an adlayer of atomic P on Ni/Si-terminated NiSi(010) (axes b < a < c), 1.16 nm² cell; rev-vdW-DF2 (remark: not checked against measurements; at best metastable in rev-vdW-DF2); adsorbate formation energy averaged over the layer, 15.6 nm⁻², with chemical potentials set by PH₃(g) and H₂(g): -0.56 eV
methylated amorphous SiO2 (a model of SiOCH), with 2.8 Si-CH3 and 1.4 OH per nm², inhibitor layer of chlorotrimethylsilane (bound by SiMe3Cl + H* → SiC3H9* + HCl), 1.45 nm² cell; ωB97M-V//r²SCAN+rVV10 (remark: r2SCAN+rVV10 missed its lab check on layers' densities and losses; another form might fill its gaps; one patch of a glass that a learned potential made; the slab may have a lower form; this layer may not form); saturation coverage, until sites run out or further molecules gain over 0.5 eV less than the first: 0.7 molecules per nm²
wurtzite ZnO with Ca on 25% of the cation sites, (0001) film at +1% biaxial strain, one quasi-random Zn36Ca12O48 cell; LDA (remark: not checked against measurements); k_t^2: 22.2 %
gas-phase reaction BiPh3 + NH3 → BiPh2(NH2) + C6H6; transition-state theory on r²SCAN-D4//PBE0-D3(BJ) (remark: not checked against measurements; the barrier from the reactants' complex may be much higher); log10(k′/s⁻¹), with k′ the pseudo-first-order rate constant at 100 Pa co-reactant and 200 °C: -13.1; log10(k′/s⁻¹), with k′ the pseudo-first-order rate constant at 100 Pa co-reactant and 300 °C: -10.4; log10(k′/s⁻¹), with k′ the pseudo-first-order rate constant at 100 Pa co-reactant and 400 °C: -8.4
zincblende BP in No. 216, W-on-B substitution; HSE06; zero-phonon transition energy for electron capture by the q = +1 defect: 1.15 eV; reorganization energy for electron capture by the q = +1 defect: 0.08 eV; emission maximum assuming radiative electron capture by a center of charge +1: 1.07 eV; luminescence band width at 300 K for capture of an electron by the defect with charge +1: 0.15 eV
Si located at the Σ5 (001) twist grain boundary of bcc Mo, one solute atom per 0.99 nm²; r2SCAN (remark: not checked against measurements); surface segregation energy from a substitutional site in bulk Mo, solute left at its as-cleaved site (negative if bound): -1.32 eV
3C-SiC in F-43m, interstitial Al, charge +3, no free-carrier scattering, 1e20 defects/cm³; PBEsol (partly with r²SCAN force constants) + T-matrix and Boltzmann transport (remark: the same calculation in r2SCAN missed its lab check on dopants that give free carriers; the defect's scattering is probably a little low); ⟨τ_ph-def⁻¹⟩ at 2 THz: 0.16 ns⁻¹; ⟨τ_ph-def⁻¹⟩ at 3 THz: 0.93 ns⁻¹; ⟨τ_ph-def⁻¹⟩ at 4 THz: 3.5 ns⁻¹; ⟨τ_ph-def⁻¹⟩ at 6 THz: 28 ns⁻¹; ⟨τ_ph-def⁻¹⟩ at 8 THz: 140 ns⁻¹; ⟨τ_ph-def⁻¹⟩ at 12 THz: 220 ns⁻¹
gas-phase dissociation GaBr3(py) → GaBr3 + pyridine, py: pyridine; B2GP-PLYP-D3(BJ)//ωB97X-D3(BJ) (remark: not checked against measurements); dissociation energy at 0 K: 1.50 eV
Sn-substituted perovskite CaTiO₃ (1 Sn on Ti sites per 8 formula units), stress-free, space group P1; HSE06 on r²SCAN+rVV10 geometries (remark: not checked against measurements); calculated energy gap: 4.10 eV
the gas-phase reaction Al(nBu)Cl2 → AlCl2 + nBu; a collision-limit estimate on ωB97M(2)//PBE0-D3(BJ) (remark: not checked against measurements); log10 of an upper bound on the high-pressure rate constant in s⁻¹ at 200 °C: -17.4; log10 of an upper bound on the high-pressure rate constant in s⁻¹ at 300 °C: -10.8; log10 of an upper bound on the high-pressure rate constant in s⁻¹ at 400 °C: -6.3
gas-phase DI process e⁻ + Mn(O₂CH)₂ → 2e⁻ + Mn(O₂CH)⁺ + O₂CH; B2GP-PLYP-D3(BJ)//ωB97X-D3(BJ) (remark: not checked against measurements); 0 K thermochemical limit for the reaction: 12.37 eV
HCl adsorbate on a clean InAs(110) substrate, coverage 0.64 per nm², intact; RPBE-D3//r²SCAN+rVV10 (remark: the same calculation in r2SCAN+rVV10 missed its lab check); ΔE_ads (negative means binding): -0.44 eV
vacuum-separated HfO₂ (101) slab containing 8 cation planes and constructed from the non-centrosymmetric orthorhombic structure (space group Pca2_1), polar axis c, with 1 × (O replaced by 2 F) on each face per 36 Å² cell; HSE06 on r²SCAN+rVV10 geometries (remark: not checked against measurements; it may have no barrier to the lower form; only metastable; the k-mesh can miss a band edge); ionization energy at the positive polar face: 7.08 eV; IP on the negative side of the polarization: 9.55 eV; electron affinity of the positive polar surface: 2.65 eV; electron affinity χ of the negatively poled surface: 5.13 eV; calculated energy gap (counting any surface states): 4.42 eV
vacancy-compensated Sc-doped HfO₂ (monoclinic, P21/c) with 18.8% Sc on cation sites and 4.69% vacancies on O sites, stress-free, one quasi-random Hf26Sc6O61 cell; r2SCAN; average low-frequency dielectric constant at constant strain: 16.8; lowest principal low-frequency permittivity at constant strain, electronic plus ionic: 14.5; ε_2^S (static, ε_1^S ≤ ε_2^S ≤ ε_3^S, principal values): 17.3; maximum principal value of the clamped static dielectric tensor (constant strain): 18.6
gas-phase dissociative electron attachment e⁻ + Cu(acac)(PF3) → Cu(PF3) + acac⁻, acac: acetylacetonato; PBE0-D3(BJ)//ωB97X-D3(BJ) (remark: not checked against measurements); 0 K thermochemical limit for the reaction: 1.70 eV
gas-phase dissociative ionization e⁻ + SiH3(NsBu2) → SiH2(NsBu2)⁺ + H + 2 e⁻; B2GP-PLYP-D3(BJ)//ωB97X-D3(BJ) (remark: not checked against measurements); 0 K thermochemical limit for the reaction: 9.54 eV
W, substitutional Cd; r2SCAN (remark: the same calculation in PBEsol missed its lab check); isotropic elastic dipole (positive for lattice expansion): 5.3 eV
AlN, Pb-on-Al substitution, charge +1, no free-carrier scattering, 1e20 defects/cm³; PBEsol (partly with r²SCAN force constants) + T-matrix and Boltzmann transport (remark: the same calculation in r2SCAN missed its lab check on dopants that give free carriers; the defect's scattering is probably a little low; from a small supercell, whose images affect the defect strongly); in-plane (⊥ c) lattice thermal conductivity at 300 K: 105 W/m-K; lattice thermal conductivity along the c axis at 300 K: 111 W/m-K
Ir–F bond scission on electron attachment to gas-phase IrF giving Ir⁻ and neutral F; B2GP-PLYP-D3(BJ)//ωB97X-D3(BJ) (remark: not checked against measurements; includes a large, rough spin-orbit shift); 0 K thermochemical limit for the reaction: 2.49 eV
glassy Ga₂O₃, H atom (of a hydroxyl; nearest O at 0.968 and 2.30 Å; its O has Ga at 1.88 Å (which has 5 O), Ga at 2.08 Å (6 O)) at interstitial H (charge -1; as a hydroxyl; nearest metals Ga at 2.4 Å, Ga at 2.4 Å, Ga at 2.8 Å, Ga at 3.2 Å and Ga at 3.4 Å); HSE06 on r²SCAN geometries (remark: such values missed their lab check, which had only other elements; a learned potential made the glass; metals trap two of the electrons, and in HSE06 such forms are almost never as stable as charge +1; includes a lasting rearrangement of the glass); ²H quadrupole coupling constant C_Q: 0.292 MHz; EFG tensor asymmetry: 0.08
a free-standing (100) film of 4 cation layers cut from polar orthorhombic (Pca21) Hf0.5Zr0.5O2, polar axis c, Hf and Zr in alternate planes, in-plane lattice relaxed, with areas as cut, bare, faces named by its polarization as cut; HSE06 on r²SCAN+rVV10 geometries (remark: not checked against measurements; the film left that phase as it relaxed, and what it became depends on the search); surface excess energy per unit area relative to the parent crystal, averaged over both sides: 0.920 J m-2; energy above the bulk monoclinic (P21/c) polymorph: 432.8 meV per cation; E_vac(P+ face) − E_vac(P− face): 0.01 eV
interstitial Cl in amorphous InGaZnO4, at a site where it rests at charge -1 as a chloride ion, with Cl bonded to Zn at 2.35 Å, Ga at 2.58 Å, In at 2.93 Å, In at 2.98 Å, Fermi level at the conduction band minimum, against ½Cl2; r2SCAN (remark: a learned potential made the glass; not checked against measurements; one site in one model); E_form, charge state -1: -0.39 eV
PtSi in Pnma, free-standing 0.84 nm thick (100) film, 12 atomic layers, both faces Si-terminated and cut 0.96 Å above the next Pt layer; PBEsol on rescaled r²SCAN geometries; density of states at the Fermi level: 0.257 states/(eV atom)
amorphous Al₂O₃ with 7.2 OH/nm², MoO2Br2 adsorbed on a full inhibitor layer of bis(dimethylamino)dimethylsilane (bound by SiMe2(NMe2)2 + H* → SiC4H12N* + C2H7N; 1.8 per nm²), less one molecule per cell,, 1.11 nm² cell; HSE06-D3(BJ)//r²SCAN+rVV10 (remark: not checked against measurements; includes a rearrangement of the surface; one patch of a glass that a learned potential made; the slab has a lower form); molecular ΔE_ads (negative for binding): -1.74 eV
gaseous InH3(NHMe2), name: (dimethylamine)trihydridoindium; r²SCAN-D4//ωB97X-D3(BJ) (remark: not checked against measurements; the ion is at best metastable); vertical detachment energy (VDE) of the anion as a loosely bound fragment complex: 1.56 eV
cubic TiN in No. 225, dissolved W, rich limits set by the pure elements or spontaneous vacancies, ignoring other compounds; optB86b-vdW on r²SCAN geometries (remark: the same calculation in r2SCAN missed its lab check); equilibrium activation energy for diffusion by the Ti vacancy mechanism, relative to its most stable site (Ti-rich limit): 6.73 eV; activation energy for Ti-vacancy-mediated diffusion at equilibrium under N-rich conditions, referenced to the most stable site: 4.22 eV
CH₃CH(CH₃)OH* → CH₃CH(CH₃)O* + H* on EtCp-precovered Ru(0001) (1.9 EtCp/nm²), 1.59 nm² cell; RPBE//rev-vdW-DF2 (remark: the clean surface's cell may differ in width); TS energy shift, covered minus clean surface, gas-referenced: 0.13 eV
β-Si₃N₄ (0001) slab with 6.0 surface OH and 6.0 surface NH per square nanometer, etch step (*N)2(*NH)SiF + HF(g) + H2O(g) → (*N)(*NH)SiF2 + *NH + H2O(g) (HF breaking the Si-N back bond (to *N), with H2O as the proton's relay), 1.50 nm² cell; rev-vdW-DF2//r²SCAN+rVV10 (remark: r2SCAN+rVV10 missed its lab check on barriers; the surface is metastable, as it has a lower form); ΔE‡ relative to the adsorbed state: 1.20 eV; apparent activation barrier relative to the separated reactants: 0.12 eV; reverse barrier from the adsorbed products: 0.52 eV
intermediate of the gas-phase ligand exchange Rh(cod)Cp + Al(CH3)3 → Rh(CH3)(cod) + Al(CH3)2Cp, singlet, with both the old and the new bonds; cod: 1,5-cyclooctadiene; PBE0-D3(BJ)//ωB97X-D3(BJ) (remark: not checked against measurements); H_rel (298 K, separated reactants as zero): 12.4 kJ mol⁻¹
cubic PdBe₅ in No. 216, r2SCAN structure; PBEsol + Boltzmann transport with a constant relaxation time (remark: the same calculation in r2SCAN missed its lab check on Hall coefficients for a constant mean free path); ordinary low-field Hall coefficient R_H at 295 K (negative for electrons): 22.4 ×10⁻¹⁰ m³/C
[TaO(OH)₄(H₂O)]⁻(aq), octahedral, singlet; ωB97M-V/SMD//B3LYP-D4 with 12 explicit outer waters; average total IAO charge on the outer-sphere water molecules: -0.28 e
H_i defect in amorphous In-W oxide, cation ratio In:W = 14:1, 156-atom sample no. 1; HISS (remark: a learned potential made the glass; not checked against measurements); energy below the CB edge at which the formation energies of the most stable +1 site and the most stable -1 site cross (hydride only for charge -1): -1.13 eV; thermodynamic (+1/-1) level measured downwards from the conduction band minimum, with the site optimized separately for each charge state: -0.71 eV